DFT results

| Compound | Case | Theory | Remark | Incorporation energy (negative if favorable) [eV] |
|---|---|---|---|---|
| clean GaSb(110) surface | reaction As (adatom) + Sb (top layer) → As (top layer) + Sb (adatom) (incorporation of an adatom), 1.58 nm² cell | r2SCAN+rVV10 | not checked against measurements; includes a rearrangement of the surface | -0.27 |
| clean InP(110) surface | reaction Te (adatom) + P (top layer) → Te (top layer) + P (adatom) (incorporation of an adatom), 1.47 nm² cell | HSE06-D3(BJ)//r2SCAN+rVV10 | not checked against measurements | 0.17 |